r2SCAN+rVV10 run on Ge2SSe (P2_1/m, No. 11), neutral Se monovacancy (VSe), μ_Se at the Se-rich limit finished: formation energy before geometry optimization = 2.82 eV, change in net magnetisation = 0.0 μ_B
r²SCAN run on rock salt NTi, neutral Ti monovacancy (VTi), μ_Ti at the Ti-rich limit finished: formation energy before geometry optimization = 3.93 eV, change in net magnetisation = 0.0 μ_B
r²SCAN run on LiSmCu2P2 (P-3m1), neutral Cu vacancy, Cu-rich finished: formation energy before geometry optimization = 0.54 eV, change in total magnetization ΔM (4f moments not counted) = 0.0 μ_B
r²SCAN run on calcium aluminum oxide (Ca4Al6O13) (I-43m, No. 217), neutral O monovacancy (VO), 2a site (0, 0, 0), O-rich conditions finished: formation energy before geometry optimization = 6.43 eV, change in net magnetisation = 0.0 μ_B